{"compound": "Bi2O9Si3", "space_group": "P6_3/m, No. 176", "method": "r2SCAN", "volume [Å³ per atom]": 13.8}